When the (103) surface plane of ordered Cd$_{0.5}$Zn$_{0.5}$GeAs$_{2}$ (I$\bar{4}$2m, No. 121) is calculated with r²SCAN+rVV10, the E$_{surf}$ is 0.78 J/m^2.
When the (123) surface of Cs2ZnGe4S10 (I-4) is calculated with r2SCAN (remark: perhaps lowered by a distortion), the E$_{surf}$ is 0.25 J/m^2.